Calculated properties

[PBEsol on r²SCAN+rVV10 geometries] Ta in place of Al at the 180° domain wall on (10-10) in wurtzite AlN, the zigzag inversion boundary IDB*, charge +2, one defect per 93 Å² of wall (remark: not checked against measurements; uncorrected for its images' field, which can attract the wall): defect–domain-wall binding energy (positive = attractive) = 0.114 eV, magnitude of ΔE between the domains on either side of the wall = 0.000 eV
[r²SCAN + dilute-defect thermodynamics] AlRe2 (I4/mmm, No. 139), point defect Al_i, Al interstitial sharing a Re site with the Re atom, Al-Re axis ≈ ⟨01-1⟩ (remark: not checked against measurements): E_f^eff (300 °C, stoichiometric) = 7.59 eV, effective formation energy at 300 °C with 0.2 at.% excess Al = 6.67 eV, effective formation energy at 300 °C with 0.2 at.% excess Re = 8.52 eV
[rev-vdW-DF2 on r²SCAN+rVV10 geometries] a-SiCN:H with 39 at.% H (modeled as Si36N22C28H54), reaction Si-N + HBr → Si-Br + H-N of one molecule with one Si-N bond, one site chosen for a low-lying TS, bond length 1.76 Å, attacked Si neighbors: 1 H + 1 N + 2 C, leaving N neighbors: 3 Si, angles to the bond: 112°, 128° (remark: barely checked against measurements; the glass is a bond-switching model; probably about 0.2 eV too low, to judge by coupled cluster on molecules; the molecule is no longer intact at the start; a higher saddle may lie on the way): reaction barrier measured from the molecule's most stable state beside the bond = 0.70 eV
[LAK on r²SCAN geometries] amorphous In-Ga-Zn oxide (In:Ga:Zn = 5:1:6), In atom (neighbours O at 2.11, 2.12, 2.14 and 2.19 Å; nearest metal Zn at 3.08 Å; 1.71 Å from the defect) with the most spin in its sphere at an O vacancy (charge +1; the missing O was bonded to 4 In; nearest metals In at 1.7 Å, In at 2.2 Å, In at 2.3 Å, In at 2.4 Å and Zn at 3.7 Å) (remark: not checked against measurements; a learned potential made the glass; it may ionize in a larger cell; the isotropic part lacks core polarization; this form is never the stable one in HSE06): isotropic ¹¹⁵In HFCC = 2442 MHz, smallest-magnitude eigenvalue of the In-115 hyperfine matrix = 2386 MHz, ¹¹⁵In HFCC (intermediate-magnitude principal component) = 2395 MHz, principal hyperfine parameter A_ii of ¹¹⁵In (largest in magnitude) = 2546 MHz
[B3LYP-D4/C-PCM with no outer waters] [InI(H2O)5]²⁺ in aqueous solution, octahedral, spin multiplicity 1: length of the In–I bond = 2.739 angstrom, r_min(In–O_water) = 2.242 angstrom, longest In–O(H2O) bond = 2.255 angstrom
[rev-vdW-DF2] loss of one O atom from adsorbed CCO to the Ru(0001) surface, leaving C2* and O*, at an oxygen precoverage of 13.8 atoms per nm², in-plane cell area 1.02 nm² (remark: not checked against measurements): ΔE_rxn (species adsorbed separately) = 3.67 eV
[LAK on r²SCAN geometries] amorphous InGaO_x (In/Ga = 1/1), O atom (bonded to 2 In and 1 Ga; 2.37 Å from the defect) at interstitial H (charge -1; as a hydroxyl; nearest metals In at 2.4 Å, Ga at 2.5 Å, In at 2.5 Å, In at 2.7 Å and Ga at 3.0 Å) (remark: such values missed their lab check; a learned potential made the glass; metals trap two of the electrons, and in HSE06 such forms are almost never as stable as charge +1; includes a lasting rearrangement of the glass): electric quadrupole coupling constant C_Q of the O-17 nucleus = 5.22 MHz
[DFT (r2SCAN)] SiC (F-43m), recoiling C atom, bonded to 4 Si, 184-atom cell at 0 K, kicked along [0.17 -1 0.01], 48° from pointing at a bonded neighbour, on a line that passes 0.7 Å from the C atom 4.3 Å ahead, one trajectory after a recoil of 20.6 eV (remark: not checked against measurements): trajectory maximum of E_pot − E_pot(perfect crystal) = 18.30 eV
[RPBE] MnP-type NiSi (Pnma, No. 62), diffusion of the Mn_Ni-V_Ni complex, path: the lowest for long-range travel (remark: not checked against measurements): migration barrier = 2.22 eV
[r²SCAN-D4/SMD//B3LYP-D4] aqueous cleavage of the Si-N bond of Si(NH2)2-NH in the ring Si(NH2)2NH(SiH2NH) (a cluster model of silicon nitride) by water, microsolvated by 3 additional waters, in pure water, associative channel (remark: this method missed its lab check; in ωB97M-V/SMD it lies below a neighboring minimum, so is no barrier from that side): ΔG‡ for Si-N cleavage with H transfer via TS3 measured from the separated reactants at 25 °C = -36.1 kJ mol⁻¹
[PBEsol on rescaled r²SCAN geometries] NiSi2 (Fm-3m, No. 225), free-standing 1.24 nm thick (111) film, 12 atomic planes, both sides ending in Si 0.78 Å above the adjacent Ni plane as cut, ordered Cl overlayer adsorbed on the upper side at 8 atoms nm⁻², current in the [1-21] direction at 300 K (remark: not checked against measurements): ballistic conductance per unit width = 7.23 G₀/nm, ballistic conductance per unit cross-sectional area = 0.450 ×10¹⁵ S/m², bulk-normalized ballistic conductance per area = 0.740, CRTA conductivity divided by the bulk value at identical τ = 0.670, G_bal/G_bal,clean along the same crystal direction = 0.844
[PBEsol + Boltzmann transport with a constant relaxation time] antiperovskite CdNi3N, r2SCAN-relaxed structure (remark: the same calculation in r2SCAN missed its lab check on Hall coefficients for a constant mean free path; the mean Hall coefficient's sign depends on the scattering that is assumed): low-field Hall coefficient R_0 at T = 295 K = -1.25 ×10⁻¹⁰ m³/C
[LAK on r²SCAN geometries] P63mc phase of ZnO incorporating 2.6×10²¹ Mo atoms per cm³ in place of 6.25% of its Zn atoms, neutral dopants in a periodic supercell, undoped r2SCAN lattice parameters, without SOC (remark: not checked against measurements): M_tot per dopant = 3.02 μB, local magnetic moment of Mo = 2.40 μB, contribution of Mo's neighbours to the magnetic moment = 0.21 μB
[r²SCAN on PBEsol geometries] TiC (Fm-3m, No. 225), randomly placed H atoms on C sites, defect-to-lattice-site ratio 2.9:100, corresponding to 6% of the carbon positions: approximate percentage of the projected density of states at E_F on Ti atoms = 83 %, approximate percentage of the projected density of states at E_F on C atoms = 17 %, approximate percentage of the projected density of states at E_F on H atoms = 0.0 %
[rev-vdW-DF2] gaseous Sn(C10H22Se2)Cl4 (C10H22Se2 has SMILES CCCC[Se]CC[Se]CCCC), from the crystal with space group C2/c, 2 formula units per primitive cell: total dipole moment μ_tot = 9.58 D, lowest vibrational frequency in the harmonic approximation = 25 cm⁻¹, average length of the Sn–Cl bonds = 2.419 angstrom, average length of the Sn–Se bonds = 2.846 angstrom
[ωB97M-V//ωB97X-D3(BJ)] gas-phase dissociation WF5(OSiMe3)⁻ → WF5 + OSiMe3⁻ (remark: not checked against measurements): dissociation energy at 0 K = 4.28 eV